Calculated properties

Task: estimate the WC result for a 2D sheet of In6Te3SeS2 (remark: doubtful: it includes the strain energy of another functional's geometry).
Answer: energy of mixing from In2TeSe and In2TeS as such sheets -1.267 meV/atom